Simulation summary

Calculations on C15 ScAl<sub>2</sub> with DFT (PBEsol) yield a N(E) within ~0.4 eV of E<sub>F</sub> of 0.547 states/eV per atom.
Calculations on the neutral N vacancy (next to 4 B) in Al1 B2 N2 P1 (space group Imm2) (30-atom cell) with revTPSS yield a N(E) within ~0.4 eV of E<sub>F</sub> of 0.205 states/eV per atom.